First-principles data

Crystal & Symmetry & System & Theory & Remark & Result \\
\hline
C & Fd-3m & Ge on C's site next to interstitial H, net spin 1 μB at charge 0 and 0 μB at charge -1, in a metastable form at charge 0 & HSE06 & the pair isn't bound at some charges; such values missed their lab check & emission width at 0 K (electron capture at charge 0) 0.27 eV; emission width at 0 K (hole capture at charge -1) 0.24 eV \\
bixbyite indium oxide & - & N_O, net spin 0 μB at charge +5 and 1 μB at charge +4 & HSE06 & it has rearranged away from the named sites; an unsure charge correction; the same atoms are lower as another defect; such values missed their lab check & emission width at 0 K (electron capture at charge +5) 0.49 eV \\
Si2N2O (disilicon dinitride oxide) & Cmc21 & Bi_Si, net spin 1 μB at charge 0 and 0 μB at charge -1 & HSE06 & such values missed their lab check & emission width at 0 K (electron capture at charge 0) 0.47 eV; emission width at 0 K (hole capture at charge -1) 0.49 eV \\
monoclinic gallium oxide & - & V_Ga-H_i associate, on the Ga site with 4 O neighbours at a mean 1.84 Å, net spin 1 μB at charge -1 and 0 μB at charge -2, in a metastable form at charge -1 & HSE06 & such values missed their lab check & emission width at 0 K (electron capture at charge -1) 0.59 eV \\
4H-silicon carbide & P63mc & Al_Si-V_Si associate, on the hexagonal site of Si and the quasi-cubic site of Si, net spin 1 μB at charge 0 and 2 μB at charge -1, in a metastable form at charge 0 & HISS & the same atoms are lower as another defect; may be a broken-symmetry spin state; the spin is unsure; the pair isn't bound at some charges; such values missed their lab check & emission width at 0 K (electron capture at charge 0) 0.40 eV \\
alpha-alumina & R-3c & W_i, net spin 0 μB at charge +6 and 1 μB at charge +5, in a metastable form at charge +5 & HISS & the same atoms are lower as another defect; one charge is never the lowest (negative U); an unsure charge correction; such values missed their lab check & emission width at 0 K (electron capture at charge +6) 0.78 eV \\
rutile (titanium dioxide) & - & Pt_Ti, net spin 2 μB at charge +2 and 1 μB at charge +1 & DD-r2SCAN & the spin is unsure; depends on the cell's size; such values missed their lab check & emission width at 0 K (electron capture at charge +2) 0.50 eV \\
tetragonal strontium titanate & I4/mcm & Cu_Ti, net spin 2 μB at charge -1 and 1 μB at charge -2 & DD-r2SCAN & depends on the cell's size; may include a distortion of the host itself; such values missed their lab check & emission width at 0 K (electron capture at charge -1) 0.53 eV; emission width at 0 K (hole capture at charge -2) 0.51 eV \\
m-hafnium oxide & - & Si_Hf-V_O associate, on the O site with 3 Hf neighbours at a mean 2.08 Å, net spin 0 μB at charge -2 and 1 μB at charge -3, in a metastable form at charge -3 & r2SCAN & a lower electronic state was found; it has rearranged away from the named sites; one charge is never the lowest (negative U); the host also self-traps holes; such values missed their lab check & emission width at 0 K (hole capture at charge -3) 0.45 eV \\
m-zirconia & - & Pt_Zr, net spin 1 μB at charge -1 and 0 μB at charge -2, in a metastable form at charge -1 & HSE06 & one charge is never the lowest (negative U); such values missed their lab check & emission width at 0 K (electron capture at charge -1) 0.50 eV \\
β-Si3N4 & P63/m & Mg on Si's site next to Si on N's site, on the N site with 3 Si neighbours at a mean 1.73 Å, net spin 1 μB at charge 0 and 0 μB at charge -1, in a metastable form at charge 0 & HSE06 & it has rearranged away from the named sites; such values missed their lab check & emission width at 0 K (electron capture at charge 0) 0.51 eV; emission width at 0 K (hole capture at charge -1) 0.52 eV \\
InGaZnO4 & P2/m & Si on Ga's site next to Zn on Ga's site, with its cations ordered, net spin 1 μB at charge +1 and 0 μB at charge 0 & DD-r2SCAN & such values missed their lab check & emission width at 0 K (electron capture at charge +1) 0.52 eV \\
AlN (aluminum nitride) & - & V_Al-V_N associate, net spin 1 μB at charge +1 and 0 μB at charge 0, in a metastable form at charge 0 & HISS & such values missed their lab check & emission width at 0 K (electron capture at charge +1) 0.61 eV; emission width at 0 K (hole capture at charge 0) 0.58 eV \\
MgO (magnesium oxide) & - & Ga_Mg, net spin 1 μB at charge 0 and 0 μB at charge -1 & HSE06 & one charge is never the lowest (negative U); such values missed their lab check & emission width at 0 K (hole capture at charge -1) 0.75 eV \\
diamond cubic Si & Fd-3m & Ga on Si's site next to interstitial Cr, net spin 4 μB at charge +1 and 5 μB at charge 0 & HSE06 & such values missed their lab check & emission width at 0 K (electron capture at charge +1) 0.09 eV \\
rutile tin dioxide & P42/mnm & Os_Sn, net spin 1 μB at charge +3 and 0 μB at charge +2 & HSE06 & such values missed their lab check & emission width at 0 K (electron capture at charge +3) 0.45 eV \\
zinc-blende InP & F-43m & Rh on In's site, net spin 2 μB at charge 0 and 3 μB at charge -1 & r2SCAN & the spin is unsure; such values missed their lab check & emission width at 0 K (electron capture at charge 0) 0.13 eV; emission width at 0 K (hole capture at charge -1) 0.12 eV \\
Ge (germanium) & - & In_Ge-V_Ge associate, net spin 0 μB at charge -1 and 1 μB at charge -2 & HISS & it has rearranged away from the named sites; the spin is unsure; such values missed their lab check & emission width at 0 K (electron capture at charge -1) 0.05 eV; emission width at 0 K (hole capture at charge -2) 0.04 eV \\
ZnO (zinc oxide) & - & As_O, net spin 1 μB at charge 0 and 0 μB at charge -1 & DD-r2SCAN & such values missed their lab check & emission width at 0 K (hole capture at charge -1) 0.38 eV \\
hexagonal La2O3 & P-3m1 & Cr on La's site, net spin 4 μB at charge -1 and 5 μB at charge -2, in a metastable form at charge -1 & HISS & one charge is never the lowest (negative U); the spin is unsure; the host also self-traps holes; such values missed their lab check & emission width at 0 K (hole capture at charge -2) 0.50 eV \\
ordered Hf0.5Zr0.5O2 & Pc & Ta_Hf, net spin 1 μB at charge -2 and 0 μB at charge -3 & HSE06 & one charge is never the lowest (negative U); the host also self-traps holes; such values missed their lab check & emission width at 0 K (hole capture at charge -3) 0.38 eV \\
cubic scandium oxide & Ia-3 & F_O, net spin 1 μB at charge 0 and 0 μB at charge -1 & DD-r2SCAN & such values missed their lab check & emission width at 0 K (hole capture at charge -1) 0.57 eV \\
zircon-type ZrSiO4 & - & P_Si, net spin 1 μB at charge -2 and 0 μB at charge -3, in a metastable form at charge -3 & HSE06 & one charge is never the lowest (negative U); such values missed their lab check & emission width at 0 K (hole capture at charge -3) 0.56 eV \\
c-boron arsenide & - & Ti_B, net spin 0 μB at charge +1 and 1 μB at charge 0, in a metastable form at charge 0 & r2SCAN & it has rearranged away from the named sites; such values missed their lab check & emission width at 0 K (electron capture at charge +1) 0.08 eV; emission width at 0 K (hole capture at charge 0) 0.13 eV \\